Formula	Symmetry	Case	Method	Remark	Result
CaZn3Ga intermetallic	I4mm	Pb_Ga, 1/5 substitution	r2SCAN+SOC	-	density of states within about 0.4 eV of the Fermi level 0.369 states/eV per atom
CeRuSn intermetallic	C2/m	(010)-oriented surface, film 7.1 angstroms in thickness	DFT (PBEsol)	-	work function 3.72 eV
cesium molybdenum sulfide (CsMo3S3)	P6_3/m	(0001)-oriented surface, film 4.4 angstroms in thickness	DFT (r2SCAN)	-	surface energy 0.90 J/m²
ordered In0.5Al0.5Sb	R3m	(11-20)-oriented surface, film 4.5 angstroms in thickness	PBEsol+D3	doubtful: it includes the strain energy of another functional's geometry	surface energy 0.59 J/m²
ZrCuAl2	P4/mmm	-	r2SCAN+SOC	-	density of states within about 0.4 eV of the Fermi level 0.381 states/eV per atom
CSi7	I-42m	(100)-oriented surface, film 12.9 angstroms in thickness	DFT (r2SCAN)	-	mean distance to the nearest neighbour 2.104 Å; distance between the film's outermost nuclei 11.28 Å; shortest distance between two atoms 1.931 Å
O7P2V	C2/c	Fe_V, 1/4 substitution	hybrid DFT (HSE06)	doubtful	calculated widest gap near the Fermi level 1.724 eV
MgO6Si2Sn	C2/c	(001)-oriented surface, film 5.1 angstroms in thickness	rev-vdW-DF2	-	ionization potential 6.96 eV